Computed values

antifluorite Na2Se (space group Fm-3m) / PET-OMat-S (machine-learned potential) / orientation-averaged phonon thermal conductivity at 300 K: 3.431 W/m-K / mean κ_lat of the monoisotopic crystal at T = 300 K: 3.464 W/m-K